First-principles data

Calculations on the reaction Zn-O + HF → Zn-F + H-O of one molecule with one Zn-O bond in a-Zn2SiO4 (at one 2.05 Å bond picked as typical, with the attacked Zn bonded to 4 O, and the leaving O to 1 Si and 2 Zn at angles of 104° and 116° to the bond, at the transition state) with r2SCAN+rVV10 (remark: a learned potential made the glass; other bonds change too) yield a Bader charge of the attacked Zn of 1.37 e, a Bader charge of the leaving O of -1.50 e, a Bader charge of the molecule's F of -0.79 e and a Bader charge of the transferred H of 0.68 e.